Task: estimate the GGA-PBEsol result for Ru2Al2Ni (P4/m).
Answer: electronic density of states near the Fermi level (within about 0.4 eV) 0.658 states/eV per atom

Task: estimate the WC result for SnPb5Te6 (C2/m).
Answer: calculated minimum vertical band gap 0.552 eV